cubic CoMoNbTi in F-43m; r2SCAN meta-GGA; calculated band gap 0.00 eV
tetragonal N2ScY in I4_1/amd; HSEsol; calculated band gap 0.93 eV
monoclinic Ge3Ni2SiTiV in C2/m; N12; calculated band gap 0.00 eV
TaSn in P213, (001) surface, 8.1 Å film; HSE06 hybrid DFT; calculated band gap 0.00 eV
rhombohedral InNTi2(11-20) in R3m, 4.6 Å thick film; HSE06 hybrid DFT; calculated band gap 0.00 eV; vs expt.: bulk InNTi2 (Cr2AlC type, P63/mmc): band gap = 0 eV (a metal, no gap)
cubic FeMnTi2 in Fm-3m; r2SCAN meta-GGA (remark: doubtful); calculated band gap 0.00 eV
H2PdZr2, (100) film, around 8 angstroms thick, outermost hydrogen swapped out for oxygen; HSE06 hybrid DFT; calculated band gap 0.00 eV
Bi3Pd2Sr2, (100) film, ≈11-Å-thick layer with the outermost Bi substituted by P, indices in the ordered crystal's lattice basis; HSE06 hybrid DFT; calculated band gap 0.00 eV
Ga4BAs3Sb2 in R3m; HISS; calculated band gap 0.72 eV
cubic MgRhScZn(110) in F-43m, 11.3 Å thick film; HSE06 hybrid DFT; calculated band gap 0.00 eV
rhombohedral CoCu5Sn6(11-20) in R-3, 3.5 Å thick film; HSE03; calculated band gap 0.00 eV
tetragonal AsF2OSbSr2Ti2(100) in I4mm, 4.0 Å thick film; HSE06 hybrid DFT; calculated band gap 0.48 eV